Calculations on Ca$_{2}$Ni$_{3}$P$_{4}$Pt [P-4m2] with DFT-r2SCAN yield a distance between the nearest nickel and phosphorus atoms of 2.25 angstrom, a distance between the nearest platinum and phosphorus atoms of 2.41 angstrom and a distance between the nearest calcium and phosphorus atoms of 3.01 angstrom.